Computed values

Compound & Space group & Theory & Remark & Result \\
\hline
cubic Cr(110) deposited on rhombohedral B6P(10-11) & - & r2SCAN+rVV10 & - & shortest interatomic distance across the interface 2.28 Å; interfacial dipole energy -1.00 eV \\
a-Ta0.7P0.3O2.5/GaN heterojunction & - & r2SCAN with hybrid band edges & a learned potential made the glass; this method failed a lab check: barrier for electrons & conduction band discontinuity (Ta0.7P0.3O2.5 relative to GaN) 1.61 eV \\
orthorhombic TiSi(001) deposited on cubic BN(110) & - & r2SCAN+rVV10 & - & shortest interatomic distance across the interface 2.04 Å; interfacial dipole energy -1.19 eV \\
orthorhombic TaOs4Al3 & #51 & r2SCAN & - & magnetic moment per atom 0.00 μB per atom \\